Simulation summary

formula & system & method & remark & result \\
\hline
freestanding HfO2 membrane with (011) faces and 16 cation layers, derived from the polar oIII polymorph (Pca2_1) & polar axis [001], no adsorbates, faces labeled by the initial (as-cut) polarization direction & r2SCAN+rVV10 & not checked against measurements; the film left that phase as it relaxed, and what it became depends on the search; the phase may yet survive in DFT; a lower form may have been missed & ⟨dM–O⟩ for μ_3-O at the negative polar surface 2.14 angstrom; mean Bader charge on O atoms coordinated to 3 cations on the negatively poled surface -1.31 e \\
freestanding Hf0.5Zr0.5O2 membrane with (101) faces and 8 cation layers, derived from the polar oIII polymorph (Pca2_1) & polar axis along c, alternating Hf and Zr planes, 2 H2O adsorbed per 37 Å² surface cell on each side & r2SCAN+rVV10 & not checked against measurements; it may have no barrier to the lower form; only metastable & average metal–oxygen bond distance for O bonded to 3 cations at the positively poled surface 2.12 angstrom; mean Bader partial charge on oxygen atoms bridging 3 cations at the face toward which the polarization points -1.31 e; mean metal–OH distance for OH bonded to 1 metal atom at the positive polar face 2.05 angstrom; average Bader charge of OH coordinated to 1 cation on the positively polarized surface -0.70 e; average M–OH distance for OH bridging 2 metal centers on the P+ side 2.20 angstrom; average Bader charge of OH coordinated to 2 cations on the positively polarized surface -0.71 e \\